At the HSE06 level, ordered Ga0.125Al0.875Sb0.25As0.75 (Pmm2, no. 25) shows an energy relative to the composition-weighted average of GaAl7As8 and GaAl7Sb8 in their Pmm2 forms of 38.08 meV per atom.